According to CCSD(T)//ωB97X-D3(BJ), the electron-induced loss of a singly charged chlorine cation from gas-phase CHCl₂Br leaving neutral CHClBr and 2 free electrons has a thermochemical onset at 0 K of 16.05 eV.

At the PBE0-D3(BJ)//ωB97X-D3(BJ) level, the gas-phase dissociative ionization e⁻ + MgEt(OH) → Mg(OH) + C2H5⁺ + 2 e⁻ (remark: not checked against measurements) shows a thermochemical onset at 0 K of 10.41 eV.

At the PBE0-D3(BJ)//ωB97X-D3(BJ) level, the NbCl₅⁻ + PH₃⁺ ion-pair channel of gas-phase NbCl₅(PH₃) under electron impact (remark: not checked against measurements) shows a thermochemical onset at 0 K of 7.19 eV.

At the PBE0-D3(BJ)//ωB97X-D3(BJ) level, the gas-phase dissociative electron attachment e⁻ + Mo(EtCp)H2 → Mo(EtCp)H + H⁻ (remark: not checked against measurements; a ground state's spin is unsure) shows a thermochemical onset at 0 K of 2.17 eV.

At the ωB97M-V//ωB97X-D3(BJ) level, the electron-induced loss of a singly charged chlorine cation from gas-phase NiCl₂(NH₃) leaving neutral NiCl(NH₃) and 2 free electrons (remark: not checked against measurements) shows a thermochemical onset at 0 K of 16.21 eV.

According to ωB97M-V//ωB97X-D3(BJ), the gas-phase dissociative electron attachment e⁻ + PHEt → PH⁻ + C2H5 (remark: not checked against measurements) has a thermochemical onset at 0 K of 1.78 eV.

According to r2SCAN-D4//ωB97X-D3(BJ), the gas-phase dissociative ionization e⁻ + InMe2(SiH3) → InMe2 + SiH3⁺ + 2 e⁻ (remark: not checked against measurements) has a thermochemical onset at 0 K of 10.80 eV.

At the r2SCAN-D4//ωB97X-D3(BJ) level, the gas-phase dissociative electron attachment e⁻ + ZnEt2(NMe3) → ZnEt(NMe3) + C2H5⁻ (remark: not checked against measurements) shows a thermochemical onset at 0 K of 3.07 eV.